When a Ni atom occupying a Ge lattice site in alpha-germanium monotelluride is calculated with r2SCAN+rVV10, the r_min(Ni–Te), charge state q = 0 is 2.66 Å, the nickel displacement from the lattice site in the 0 charge state is 0.04 Å, the r_min(Ni–Ge), charge state q = -2 is 2.40 Å and the nickel displacement from the lattice site in the -2 charge state is 2.75 Å.
We ran HSE06 on interstitial Ni in cubic ZnTe (zinc telluride) (F4̄3m, cubic) and found that its r_min(Ni–Te), charge state q = +1 is 2.56 Å.